Computed values

| crystal | system | functional | remark | Zr 3d5/2 CLS relative to gas-phase ZrCp(NMe2)3 reference (Zr bonded to 3 N and 5 C) [eV] | initial-state part of the Zr 3d5/2 shift (relative to Zr bonded to 3 N and 5 C in gaseous ZrCp(NMe2)3) [eV] | final-state (screening) part of the Zr 3d5/2 shift (relative to Zr bonded to 3 N and 5 C in gaseous ZrCp(NMe2)3) [eV] |
|---|---|---|---|---|---|---|
| hydroxylated monoclinic ZrO2(-111), with 4.5 bridging OH per nm² | Zr atom (in C7H11NZr; bonded to N and 5 C, and to 3 O of the surface) of the adsorbed product of the step O-H* + O-Zr(C5H5)(NMe2)2* → (O)2Zr(C5H5)(NMe2)* + HNMe2 (earlier: ZrCp(NMe2)3 binds at O-H and loses NMe2 as HNMe2), coverage 0.75 per nm² | r2SCAN ΔSCF on r2SCAN+rVV10 geometries | not checked against measurements; the product may have lower forms; less sure for a transition metal in a compound | 0.12 | 0.93 | -0.81 |